DFT-PBEsol run on BaMg3Ga2 (C2/m), (110) slab, slab thickness = 8.8 Å finished: work function = 3.1 eV
DFT-r2SCAN run on Ni4Au3 (I4/mmm), (100) slab, slab thickness = 6.9 Å (remark: doubtful) finished: work function = 4.7 eV